At the r2SCAN level, zirconium mononitride (space group Fm-3m) (in uniaxial strain normal to (110), lateral lattice held) shows a P-wave modulus M at small strain of 459 GPa. At the r²SCAN+rVV10//rev-vdW-DF2 level, AlH(CH3) adsorbed on Al/Sc-terminated Al3Sc(111) precovered with 8.6 CH3 per nm² (1.16 nm² cell) (remark: the same calculation in rev-vdW-DF2 missed its lab check on clean surfaces; the layer rearranges into a higher form than its reference, and a lower one may exist) shows an E_form (ref. Al(s), CH4(g)) of 1.38 eV. According to r²SCAN-D4/SMD//B3LYP-D4, acid hydrolysis of the Si–N bond in the SiCN cluster model SiF3-NHCH3 by aqueous H3O⁺ (3 further explicit waters, etchant at 1 mol/L, associative path) (remark: this method missed its lab check; probably too high, as the hydronium must stay beside the bond; ωB97M-V's Si-N barriers are far below those from measured etch rates) has a Gibbs free energy barrier at 25 °C (largest rise from the reactants or any preceding minimum, including off-path minima) of 62.2 kJ mol⁻¹ and a log10 of the reaction rate per bond in 1/s from the Eyring equation at 25 °C with 1 M etchant of 1.9. According to r²SCAN+rVV10, a single Co atom adsorbed on a pseudomorphic Ta bilayer on Mo(110) (remark: functionals disagree on its spin; the added element's arrangement is assumed) has a distance to the closest Ta atom at the energetically most favorable site of 2.47 Å, a height above the topmost atom of the clean surface at the most stable adsorption site of 1.82 Å, a QTAIM (Bader) charge at the minimum-energy site of -0.45 e and an adatom local spin magnetic moment, magnitude, by Hirshfeld analysis at the energetically most favorable site of 1.77 μ_B. According to ωB97M-V/SMD//B3LYP-D4 with 12 explicit outer waters plus a DLPNO-CCSD(T) correction found without them, the acid dissociation [Pt(C2H8N2)(H2O)2]²⁺ ⇌ [Pt(C2H8N2)(OH)(H2O)]⁺ + H⁺ in water (ligand, in any protonation state: ethylenediamine) (remark: the same calculation in ωB97M-V/SMD missed its lab check; the method's mean absolute error on like measurements is 1.9 log units) has a −log₁₀ K_a (T = 25 °C) of 4.9. At the PBEsol on HSE06 geometries level, the Sn_Ga-Li_Zn associate in IGZO (space group P2/m) (Ga and Zn ordered in rows, charge +1, spin 1/2, about C1 symmetry, nucleus: Sn with 5 O at 1.96 to 2.08 Å, part of the defect, 4.14 Å from the atom with the most spin) shows a spin-up minus spin-down electron count in the atom's Voronoi cell of 0.000 electrons. According to PBE0-D3(BJ)/SMD//B3LYP-D4, the aqueous cleavage of the Si-N bond of SiF3-NHSiF3 (a cluster model of silicon nitride) by OH⁻ (3 further explicit waters, etchant at 1 mol/L, associative path) (remark: this method missed its lab check; in ωB97M-V/SMD it lies below a neighboring minimum, so is no barrier from that side) has a Gibbs free energy of TS2 (Si–O bond formation) relative to the separated reactants at 25 °C of -52.9 kJ mol⁻¹. According to ωB97M-V/SMD//B3LYP-D4, the aqueous cleavage of the Si-H bond of Si(OH)-H on an edge of a ten-atom cage cut from silicon and capped with H, as on a (100) face (a cluster model of silicon) by F⁻ with NH4⁺ (3 further explicit waters, etchant at 1 mol/L, its parts already together, associative path) (remark: this method missed its lab check) has a G_rel of the reactant complex (RC) at 25 °C, with the infinitely separated reactants set to zero of 16.1 kJ mol⁻¹, a relative Gibbs energy of the intermediate adduct (25 °C, separated reactants taken as zero) of 31.2 kJ mol⁻¹, a ΔG(TS2, Si–H cleavage + H transfer) vs. separated reactants at 25 °C of 73.5 kJ mol⁻¹ and a relative Gibbs energy of the post-reaction complex (25 °C, separated reactants as zero) of -46.8 kJ mol⁻¹. According to HISS, an O vacancy with added 2 H near the interface of orthorhombic Hf0.5Zr0.5O2(100) on amorphous SiO2 (0.6 Å into the amorphous SiO2 from interface 1) (remark: one site in one model; a metastable level in HSE06; the same calculation in HSE06 missed its lab check) has an E_t − E_V (+2/+1, o-Hf0.5Zr0.5O2) of 5.44 eV and an E_t − E_V (+1/0, o-Hf0.5Zr0.5O2) of 3.83 eV. According to r2SCAN, Cr_Zr in orthorhombic perovskite lead zirconium oxide (space group Pbam) has a chromium Bader net charge at a total defect charge of +2 of 2.25 e, a chromium Bader net charge at a total defect charge of +1 of 2.17 e, a chromium Bader net charge at a total defect charge of 0 of 2.06 e, a chromium Bader net charge at a total defect charge of -1 of 1.87 e and a chromium Bader net charge at a total defect charge of -4 of 1.18 e. According to HSE06 ΔSCF, an O atom (bonded to 2 Si at 1.59 to 1.60 Å with an angle of 120°; 3.8 Å from the defect's centre; 4.0 Å into the amorphous Si2N2O from the interface) at an N vacancy (charge +1; 0.7 Å into the amorphous Si2N2O from the interface) in a stack of Si2N2O on Si(001) (remark: atoms' shifts narrowly missed their lab check; one small model of the interface; atoms move off their sites) has an O 1s BE shift vs. the same atom without the defect of 0.42 eV. At the r2SCAN level, a Ga atom (bonded to 5 O at 1.87 to 2.06 Å) in a-In-Ga-O (cation ratio In:Ga = 1:2) (defect-free, quenched sample 5) (remark: such values missed their lab check; a learned potential made the glass) shows a gallium-71 quadrupolar coupling C_Q of -10.9 MHz and an asymmetry η_Q of the quadrupole coupling tensor of 0.11. At the r2SCAN level, an intact Si–O bond close to the SiO2/polar-face Al0.25Ga0.75N interface (1.6 Å into the amorphous SiO2 from interface 1, the metal face, (0001), of Al0.25Ga0.75N against SiO2, total charge 0, reaction: Si-O + HF → Si-F + H-O) (remark: one path at one site in one model; may include a change elsewhere in the stack; only H's modes are counted, with one too many at the saddle; not checked against measurements) shows a zero-point energy contribution to the forward reaction barrier for hydrogen (¹H) of 0.050 eV, a zero-point energy correction to the forward activation energy, with deuterium of 0.035 eV, a ZPE correction to the reverse activation energy (H) of -0.033 eV, a change in reverse barrier height due to zero-point energy, D case of -0.024 eV, a ΔE_ZPE (reaction, H) of 0.083 eV and a zero-point vibrational energy (ZPVE) correction to the energy of reaction, deuterium case of 0.059 eV. At the HSE06 level, the Li_i-Li_Ga associate in wurtzite gallium(III) nitride (space group P6_3mc) (charge +1, spin 1, about Cs symmetry, nucleus: Ga with 4 N at 1.91 to 2.00 Å and 1 Li at 2.48 Å, 2.0 Å from the atom with the most spin) (remark: the isotropic part lacks core polarization) shows a smallest-magnitude principal value of the ⁶⁹Ga hyperfine tensor of -43.0 MHz, an intermediate-magnitude principal value of the ⁶⁹Ga hyperfine tensor of -47.3 MHz and a ⁶⁹Ga principal hyperfine coupling constant (largest in magnitude) of -48.1 MHz. At the PBEsol level, migration of Al along a Σ3 [1-10](112) symmetric tilt grain boundary in fcc-Rh (remark: the same calculation in r2SCAN missed its lab check) shows a diffusion barrier of the Al_RhV_Rh pair along [1-10] of 1.00 eV, a diffusion barrier of the Al_RhV_Rh pair along [11-1] of 1.05 eV, a migration energy of the Al interstitial or interstitialcy along [1-10] of 1.13 eV and a migration energy of the Al interstitial or interstitialcy along [11-1] of 1.80 eV. According to ωB97X-D3(BJ), the transition state for the gas-phase protolysis reaction Ga(C2H5)3 + CH3SH → Ga(C2H5)2(CH3S) + C2H6 (singlet path) has a d(Ga–C) of the breaking bond of 2.17 Å, a bond order (Mayer) of the Ga–C bond undergoing cleavage of 0.63, a d(H–S) of the breaking bond of 1.59 Å, a bond order (Mayer) of the H–S bond undergoing cleavage of 0.55, a r(Ga–S) for the bond being formed of 2.45 Å and a Mayer's bond order for the nascent gallium-sulfur bond of 0.53.